First-principles data

[rev-vdW-DF2] HfZrSn2S8 [P2/m], +4.5% shear strain between [100] and [010]: energy relative to the unstrained cell = 5.363 meV/atom, shear stress = 1.663 GPa